{"compound": "wurtzite InN", "space_group": "#186", "system": "titanium on the indium site, charge state +1", "method": "r2SCAN", "displacement of Ti from the lattice site [Å]": 0.01}
{"compound": "solid Y(C12H22NO2)3 (C12H22NO2 has SMILES CCC(C=C([O-])C(C)(C)C)=NCCOC)", "system": "molecular crystal, sp. gr. P21/c, Z(primitive) = 4, assumed isotypic with the Er analogue", "method": "rev-vdW-DF2", "mean Y-O bond length [Å]": 2.285, "mean Y-N bond length [Å]": 2.491, "shortest intermolecular O-H contact [Å]": 2.37, "shortest intermolecular H-H contact [Å]": 2.15, "shortest intermolecular C-H contact [Å]": 2.74}
{"compound": "H-terminated Ge(001)-(2×1)", "system": "reaction AsH3(g) + H* → AsH2* + H2(g) (exchange with a surface group; the two bonds swap partners) at a surface Sn atom next to Ge, 2.56 nm² supercell", "method": "RPBE//r2SCAN+rVV10", "remark": "not checked against measurements", "activation barrier (from the adsorbed state) [eV]": 1.27, "transition-state energy (relative to the separated reactants) [eV]": 1.45, "reverse barrier (from the adsorbed products) [eV]": 1.82, "overall barrier (largest rise from any state to a later one, desorption included) [eV]": 1.45}
{"compound": "a-SnO2:H_i", "system": "sample mean, E_F at the conduction-band edge, referenced to ½H2", "method": "DD-PBE0", "remark": "a learned potential made the glass; the activation energy is too high, to judge by measurements on In-Ga-Zn oxides", "lowest formation energy plus long-range migration barrier (charge +1) [eV]": -0.21}